C interstitial solute at the Sigma 5 (310) symmetric tilt grain boundary with tilt axis [001] in CsCl-type NiAl, one solute atom per 0.78 nm² by RPBE (remark: not checked against measurements) => energy of the solute at its most stable segregation site minus that at an interstitial site in bulk NiAl -1.57 eV